Simulation summary

monoclinic Na₂AuCoO₄ (space group Pm), biaxial ε∥ = -2%, (100) plane
functional: HSE06
maximum spin magnetic moment on a single atom: 1.781 μB

triclinic C₁₆H₁₂N₂O₈PtS₄ (space group P1̄), P = 8 GPa
functional: HSE06+D3(BJ)
calculated minimum direct band gap: 2.026 eV

Eu2CuAu3Si4 (space group C222)
functional: PET-OMat-S (machine-learned potential)
formation energy: -0.55 eV/atom

SnSi5C6 (space group P-4m2)
functional: PBEsol
bulk elastic modulus: 204 GPa

monoclinic Mg₂Pb₂S₂TeSe (space group Pm)
functional: PBEsol
formation energy: -0.75 eV/atom

orthorhombic BaCaMnO₄ (space group Fmm2)
functional: PBEsol
remark: doubtful: it relaxed to a cell whose proportions differ from the given one's by over 8%
volume: 12.9 Å^3/atom

triclinic PbCd₂ZnSe₄ (space group P1)
functional: r2SCAN
calculated electronic band gap: 1.46 eV

rhombohedral ScIn₂Ga₂N₅ (space group R3m)
functional: PET-OMat-S (machine-learned potential)
formation energy: -0.46 eV/atom

orthorhombic ThTeF₂ (space group Pmmn)
functional: r2SCAN
median of the optical transition energies: 5.032 eV

monoclinic HfCu₅Au₄ (space group C2/m)
functional: r2SCAN
calculated electronic band gap: 0.00 eV

WAlGe (space group I4mm)
functional: PBEsol
formation energy: -0.08 eV/atom

rhombohedral La₄AsSe₃ (space group R3̄m)
functional: r2SCAN
theoretical density: 6.265 g/cm^3
mean nearest-neighbour distance: 3.046 Å
lattice parameter a: 4.335 Å
c lattice constant: 42.38 Å
average Se-site bond length (6 nearest neighbors): 3.072 Å

monoclinic La₄SbP₂Se (space group P2/m)
functional: PET-OMAD-S (machine-learned potential)
volume: 28.8 Å^3/atom

rhombohedral AlGa₄NAs₄ (space group R3m)
functional: PET-MAD-S 1.6 (machine-learned potential)
formation energy: -0.36 eV/atom

tetragonal MnAl (manganese aluminum) (space group P4/mmm), parallel spin alignment
functional: HSEsol
total magnetic moment per atom: 1.65 μB/atom

orthorhombic AgC₄N₃ (silver tricyanomethanide) (space group Ima2), biaxial ε∥ = +1.6%, (010) plane
functional: HSE06+D3(BJ)
calculated electronic band gap: 4.75 eV

tetragonal NpPd₂Si₂ (space group I4/mmm)
functional: PBEsol
remark: not the ground state
formation energy: -0.56 eV/atom

monoclinic MgSnP₂O₈ (space group C2/m)
functional: HSE06
calculated minimum direct band gap: 4.998 eV

monoclinic K₄CuAgSbBi (space group Cm), +1.5% uniaxial deformation along [001]
functional: HSE06
calculated minimum direct band gap: 1.771 eV

hexagonal Cr₃GaC₂ (space group P6₃/mmc), +0.5% uniaxial deformation along [112̄0]
functional: r2SCAN
total magnetic moment per atom: 0.76 μB/atom

triclinic Ag₃AuO₆ (space group P1)
functional: MACE-MPA-0 (machine-learned potential)
Voigt–Reuss–Hill shear modulus: 25.61 GPa
aggregate Young's modulus Y (VRH): 67.11 GPa
VRH Poisson's ratio: 0.310
polycrystalline longitudinal elastic wave velocity vl: 3.534 km s⁻¹
transverse wave speed cT in a polycrystalline solid: 1.854 km s⁻¹
θD from the mean sound velocity: 257.8 K

Mn2Fe4CoNi5 (space group Pmm2), -0.5% uniaxial strain along [010]
functional: MEAM (force field)
strain energy: 0.150 meV atom⁻¹
uniaxial stress (+ tensile, − compressive): -0.819 GPa

monoclinic HfZrTiVS₈ (space group P2/m)
functional: rev-vdW-DF2
electronic DOS in a window of about ±0.4 eV centered on the Fermi energy: 0.343 states/eV per atom
spin polarization ratio near the Fermi energy: 59.03 %
maximum spin magnetic moment on a single atom: 1.031 μB

NaInGeS4 (space group I-4)
functional: WC
calculated minimum direct band gap: 2.483 eV